First-principles data

Task: estimate the r2SCAN-D4//ωB97X-D3(BJ) result for the gas-phase ion-pair formation e⁻ + AsH(NEtMe)2 → As(NEtMe)2⁺ + H⁻ + e⁻ (remark: not checked against measurements).
Answer: thermochemical threshold at 0 K 7.72 eV

Q: What does CCSD(T)//ωB97X-D3(BJ) give for the gas-phase dissociative ionization e⁻ + Pt(CO)2(NCMe) → Pt(CO)(NCMe) + CO⁺ + 2 e⁻ (NCMe: acetonitrile) (remark: not checked against measurements)?
A: The thermochemical threshold at 0 K is 14.53 eV.

Q: What does CCSD(T)//ωB97X-D3(BJ) give for the gas-phase DI channel e⁻ + MoO2Cl2(AsH3) → 2e⁻ + MoOCl2(AsH3)⁺ + O (remark: not checked against measurements; some of this molecule's thresholds have a large triples correction)?
A: The thermochemical threshold at 0 K is 13.18 eV.

Task: estimate the PBE0-D3(BJ)//ωB97X-D3(BJ) result for the gas-phase ion-pair formation e⁻ + V(NtBu)Cl3 → V(NtBu)Cl2⁺ + Cl⁻ + e⁻ (remark: not checked against measurements).
Answer: thermochemical threshold at 0 K 8.44 eV